{"formula": "hP16-WB3", "sg": "P63/mmc", "case": "substitutional carbon impurity at the boron site (C_B), 1 in 36", "xc": "r2SCAN", "a [Å]": 5.161, "c-axis lattice parameter [Å]": 6.328, "average distance from the dopant site to its 3 nearest neighbors [Å]": 1.658, "relative change in volume per atom [%]": -0.294}